crystal & symmetry & functional & remark & E_f [eV/atom] \\
\hline
rhombohedral ordered SnSe0.25Te0.75 & R-3m, rhombohedral & SevenNet-0 (machine-learned potential) & - & -0.35 \\
rhombohedral KMg4P3 & R-3m, rhombohedral & DFT-HSE06 & - & -0.74 \\
monoclinic lanthanum dititanate (La2Ti2O7) & C2/m, monoclinic & DFT-PBEsol & - & -3.34 \\
tetragonal BaHfN2 & P4/nmm, tetragonal & DFT (LDA) & doubtful: it includes the strain energy of another functional's geometry & -1.69 \\